First-principles data

Q: What does harmonic transition-state theory on r²SCAN+rVV10//rev-vdW-DF2 give for the reaction Ru(C2H5)Cp(CO)2* + H* → RuCp(CO)2* + C2H6* on Ru(10-15) (remark: the same calculation in rev-vdW-DF2 missed its lab check on barriers; an adsorbate's ring lies on the surface, and has nearly left its metal; a much lower path may exist)?
A: The log10 of the reverse rate coefficient in s⁻¹ per surface site at 300 °C, for unit coverages of the reacting species is -21.8.